DFT results

Calculations on an O atom (neighbours Zn at 1.89 Å (which has 4 O), Zn at 1.92 Å (4 O), In at 2.04 Å (5 O)) in amorphous InGaZnO_x (In/Ga/Zn molar ratio 3/1/2) (undefected host, quenched structure no. 1, broadening width 1 eV, energies corrected to reproduce the experimental peak in ZnO) with r²SCAN with half a core hole (remark: such values missed their lab check; a learned potential made the glass) yield an O K-edge XANES onset energy at σ = 0.25 Mb of 531.11 eV, a centre of gravity of the oxygen K-edge X-ray absorption spectrum over 528–548 eV of 538.90 eV, a photon energy of the 1st of 3 absorption maxima at the oxygen K edge of 534.9 eV, an O K-edge absorption peak energy (2nd of 3 peaks) of 537.1 eV and an O K-edge absorption peak energy (3rd of 3 peaks) of 544.0 eV. Calculations on an O atom (neighbours Ga at 1.88 Å (which has 4 O), Ga at 1.94 Å (4 O), Zn at 2.18 Å (4 O), In at 2.31 Å (5 O); 2.68 Å from the defect) at an O vacancy (charge +2; the missing O was bonded to 1 In, 2 Ga and 1 Zn; nearest metals In at 2.2 Å, Zn at 2.4 Å, Ga at 2.5 Å, Ga at 2.8 Å and In at 3.1 Å) in a-InGaZnO4 (cooling rate 3 K/ps) (convolved with a 1 eV broadening function, energies calibrated on the observed peak of ZnO) with LAK with a full core hole on r²SCAN geometries (remark: such values missed their lab check; a learned potential made the glass) yield an O K-edge XANES onset energy at σ = 0.25 Mb of 532.33 eV, a centre of gravity of the oxygen K-edge X-ray absorption spectrum over 528–548 eV of 538.57 eV, a photon energy of the 1st of 3 absorption maxima at the oxygen K edge of 534.5 eV, an O K-edge absorption peak energy (2nd of 3 peaks) of 538.4 eV and an O K-edge absorption peak energy (3rd of 3 peaks) of 543.2 eV. Calculations on an O atom (neighbours Ga at 1.85 Å (which has 4 O), Ga at 1.85 Å (4 O), Ga at 2.04 Å (6 O); 2.68 Å from the defect) at an O vacancy (charge +2; the missing O was bonded to 2 In and 1 Ga; nearest metals In at 2.4 Å, Ga at 2.6 Å, Ga at 2.8 Å, In at 3.0 Å and Ga at 3.2 Å) in amorphous InGaZnO_x (In/Ga/Zn molar ratio 1/2/1) (convolved with a 1 eV broadening function, energies calibrated on the observed peak of ZnO) with r²SCAN with a full core hole (remark: such values missed their lab check; a learned potential made the glass) yield an O K-edge XANES onset energy at σ = 0.25 Mb of 532.52 eV, a centre of gravity of the oxygen K-edge X-ray absorption spectrum over 528–548 eV of 538.76 eV, a photon energy of the 1st of 3 absorption maxima at the oxygen K edge of 535.4 eV, an O K-edge absorption peak energy (2nd of 3 peaks) of 539.1 eV and an O K-edge absorption peak energy (3rd of 3 peaks) of 543.0 eV. Calculations on an O atom (neighbours Ga at 1.87 Å (which has 4 O), Ga at 2.01 Å (5 O), Zn at 2.06 Å (4 O), Zn at 2.08 Å (4 O)) in amorphous In-Ga-Zn oxide (In:Ga:Zn = 1:1:4) (defect-free, quenched sample 2, 1 eV broadening, energy scale calibrated to ZnO's measured peak) with r²SCAN with a full core hole (remark: such values missed their lab check; a learned potential made the glass) yield an O K-edge XANES onset energy at σ = 0.25 Mb of 533.06 eV, a centre of gravity of the oxygen K-edge X-ray absorption spectrum over 528–548 eV of 538.49 eV, a photon energy of the 1st of 2 absorption maxima at the oxygen K edge of 535.4 eV and an O K-edge absorption peak energy (2nd of 2 peaks) of 537.1 eV. Calculations on an O atom (neighbours Zn at 1.97 Å (which has 4 O), In at 2.12 Å (6 O), In at 2.16 Å (6 O), Zn at 2.22 Å (5 O)) in non-crystalline In-Zn oxide of metal composition In:Zn = 1:1 (undefected host, quenched structure no. 2, broadening width 1 eV, energies corrected to reproduce the experimental peak in ZnO) with LAK with a full core hole on r²SCAN geometries (remark: such values missed their lab check; a learned potential made the glass) yield an O K-edge XANES onset energy at σ = 0.25 Mb of 531.76 eV, a centre of gravity of the oxygen K-edge X-ray absorption spectrum over 528–548 eV of 538.21 eV, a photon energy of the 1st of 2 absorption maxima at the oxygen K edge of 533.8 eV and an O K-edge absorption peak energy (2nd of 2 peaks) of 538.8 eV. Calculations on an O atom (neighbours Zn at 1.91 Å (which has 4 O), Zn at 1.99 Å (5 O), In at 2.13 Å (5 O), Zn at 2.35 Å (5 O)) in amorphous InGaZnO_x (In/Ga/Zn molar ratio 5/1/3) (undefected host, quenched structure no. 2, broadening width 1 eV, energies corrected to reproduce the experimental peak in ZnO) with r²SCAN with half a core hole (remark: such values missed their lab check; a learned potential made the glass) yield an O K-edge XANES onset energy at σ = 0.25 Mb of 531.35 eV, a centre of gravity of the oxygen K-edge X-ray absorption spectrum over 528–548 eV of 538.42 eV and a photon energy at the only peak of the oxygen K-edge X-ray absorption spectrum of 534.3 eV. Calculations on an O atom (neighbours Ga at 1.82 Å (which has 5 O), Ga at 1.84 Å (4 O), Ga at 1.89 Å (4 O); 3.07 Å from the defect) at an O vacancy (charge +2; the missing O was bonded to 3 Ga; nearest metals Ga at 2.2 Å, Ga at 2.4 Å, Ga at 2.7 Å, Ga at 3.4 Å and Ga at 3.5 Å) in amorphous Ga2O3 (1 eV broadening, energy scale calibrated to ZnO's measured peak) with r²SCAN with half a core hole (remark: such values missed their lab check; a learned potential made the glass) yield an O K-edge XANES onset energy at σ = 0.25 Mb of 533.51 eV, a centre of gravity of the oxygen K-edge X-ray absorption spectrum over 528–548 eV of 539.57 eV, a photon energy of the 1st of 3 absorption maxima at the oxygen K edge of 535.5 eV, an O K-edge absorption peak energy (2nd of 3 peaks) of 537.1 eV and an O K-edge absorption peak energy (3rd of 3 peaks) of 539.2 eV. With r²SCAN with half a core hole, we obtain for the mean spectrum of 8 random O atoms in amorphous In-Ga-Zn oxide (In:Ga:Zn = 4:1:1) (defect-free, quenched sample 1, 1 eV broadening, energy scale calibrated to ZnO's measured peak) (remark: such values missed their lab check; a learned potential made the glass) an O K-edge XANES onset energy at σ = 0.25 Mb of 531.44 eV, a centre of gravity of the oxygen K-edge X-ray absorption spectrum over 528–548 eV of 538.61 eV, a photon energy of the 1st of 2 absorption maxima at the oxygen K edge of 534.1 eV and an O K-edge absorption peak energy (2nd of 2 peaks) of 537.5 eV. Calculations on an O atom (neighbours Ga at 1.91 Å (which has 4 O), Zn at 1.93 Å (4 O), Zn at 2.01 Å (4 O), Zn at 2.11 Å (4 O)) in amorphous InGaZnO_x (In/Ga/Zn molar ratio 1/3/6) (undefected host, quenched structure no. 4, broadening width 1 eV, energies corrected to reproduce the experimental peak in ZnO) with r²SCAN with half a core hole (remark: such values missed their lab check; a learned potential made the glass) yield an O K-edge XANES onset energy at σ = 0.25 Mb of 532.37 eV, a centre of gravity of the oxygen K-edge X-ray absorption spectrum over 528–548 eV of 539.20 eV, a photon energy of the 1st of 2 absorption maxima at the oxygen K edge of 534.6 eV and an O K-edge absorption peak energy (2nd of 2 peaks) of 538.9 eV. With r²SCAN with a full core hole, we obtain for an O atom (neighbours Ga at 1.84 Å (which has 4 O), In at 2.08 Å (5 O), In at 2.16 Å (6 O)) in amorphous InGaZnO_x (In/Ga/Zn molar ratio 3/1/1) (undefected host, quenched structure no. 4, broadening width 1 eV, energies corrected to reproduce the experimental peak in ZnO) (remark: such values missed their lab check; a learned potential made the glass) an O K-edge XANES onset energy at σ = 0.25 Mb of 531.67 eV, a centre of gravity of the oxygen K-edge X-ray absorption spectrum over 528–548 eV of 538.39 eV, a photon energy of the 1st of 2 absorption maxima at the oxygen K edge of 533.4 eV and an O K-edge absorption peak energy (2nd of 2 peaks) of 538.8 eV. With r²SCAN with a full core hole, we obtain for an O atom (neighbours In at 2.10 Å (which has 5 O), In at 2.18 Å (5 O), In at 2.18 Å (5 O), In at 2.52 Å (6 O)) in amorphous InGaZnO_x (In/Ga/Zn molar ratio 10/1/1) (undefected host, quenched structure no. 3, broadening width 1 eV, energies corrected to reproduce the experimental peak in ZnO) (remark: such values missed their lab check; a learned potential made the glass) an O K-edge XANES onset energy at σ = 0.25 Mb of 531.54 eV, a centre of gravity of the oxygen K-edge X-ray absorption spectrum over 528–548 eV of 538.36 eV, a photon energy of the 1st of 4 absorption maxima at the oxygen K edge of 533.2 eV, an O K-edge absorption peak energy (2nd of 4 peaks) of 535.9 eV, an O K-edge absorption peak energy (3rd of 4 peaks) of 537.4 eV and an O K-edge XANES peak energy (peak 4 of 4) of 544.6 eV. With LAK with a full core hole on r²SCAN geometries, we obtain for the mean spectrum of 8 random O atoms in non-crystalline In-Zn oxide of metal composition In:Zn = 1:3 (undefected host, quenched structure no. 4, broadening width 1 eV, energies corrected to reproduce the experimental peak in ZnO) (remark: such values missed their lab check; a learned potential made the glass) an O K-edge XANES onset energy at σ = 0.25 Mb of 531.92 eV, a centre of gravity of the oxygen K-edge X-ray absorption spectrum over 528–548 eV of 538.44 eV and a photon energy at the only peak of the oxygen K-edge X-ray absorption spectrum of 534.4 eV. Calculations on an O atom (neighbours Ga at 1.80 Å (which has 4 O), Zn at 2.06 Å (5 O), In at 2.09 Å (6 O)) in amorphous InGaZnO_x (In/Ga/Zn molar ratio 2/2/1) (undefected host, quenched structure no. 4, broadening width 1 eV, energies corrected to reproduce the experimental peak in ZnO) with r²SCAN with half a core hole (remark: such values missed their lab check; a learned potential made the glass) yield an O K-edge XANES onset energy at σ = 0.25 Mb of 531.72 eV, a centre of gravity of the oxygen K-edge X-ray absorption spectrum over 528–548 eV of 539.06 eV, a photon energy of the 1st of 3 absorption maxima at the oxygen K edge of 534.1 eV, an O K-edge absorption peak energy (2nd of 3 peaks) of 539.6 eV and an O K-edge absorption peak energy (3rd of 3 peaks) of 544.3 eV. Calculations on an O atom (neighbours Zn at 1.95 Å (which has 5 O), Zn at 1.99 Å (4 O), In at 2.10 Å (5 O), Zn at 2.12 Å (4 O)) in amorphous InGaZnO_x (In/Ga/Zn molar ratio 1/1/2) (undefected host, quenched structure no. 3, broadening width 1 eV, energies corrected to reproduce the experimental peak in ZnO) with r²SCAN with half a core hole (remark: such values missed their lab check; a learned potential made the glass) yield an O K-edge XANES onset energy at σ = 0.25 Mb of 531.72 eV, a centre of gravity of the oxygen K-edge X-ray absorption spectrum over 528–548 eV of 538.68 eV, a photon energy of the 1st of 2 absorption maxima at the oxygen K edge of 535.8 eV and an O K-edge absorption peak energy (2nd of 2 peaks) of 545.4 eV. With r²SCAN with a full core hole, we obtain for an O atom (neighbours Ga at 1.82 Å (which has 4 O), In at 2.13 Å (6 O), In at 2.28 Å (6 O)) in amorphous In-Ga oxide (In:Ga = 3:1) (defect-free, quenched sample 3, 1 eV broadening, energy scale calibrated to ZnO's measured peak) (remark: such values missed their lab check; a learned potential made the glass) an O K-edge XANES onset energy at σ = 0.25 Mb of 531.93 eV, a centre of gravity of the oxygen K-edge X-ray absorption spectrum over 528–548 eV of 538.41 eV, a photon energy of the 1st of 3 absorption maxima at the oxygen K edge of 534.1 eV, an O K-edge absorption peak energy (2nd of 3 peaks) of 537.2 eV and an O K-edge absorption peak energy (3rd of 3 peaks) of 544.7 eV. With LAK with a full core hole on r²SCAN geometries, we obtain for an O atom (neighbours Zn at 1.90 Å (which has 4 O), Zn at 1.91 Å (4 O), Zn at 1.98 Å (4 O)) in amorphous InGaZnO_x (In/Ga/Zn molar ratio 5/1/6) (undefected host, quenched structure no. 3, broadening width 1 eV, energies corrected to reproduce the experimental peak in ZnO) (remark: such values missed their lab check; a learned potential made the glass) an O K-edge XANES onset energy at σ = 0.25 Mb of 531.62 eV, a centre of gravity of the oxygen K-edge X-ray absorption spectrum over 528–548 eV of 538.20 eV, a photon energy of the 1st of 2 absorption maxima at the oxygen K edge of 535.4 eV and an O K-edge absorption peak energy (2nd of 2 peaks) of 544.1 eV.